PET-OMat-S (machine-learned potential) gives Fe4SnSi3 (R3) a mean atomic volume of 12 A^3/atom.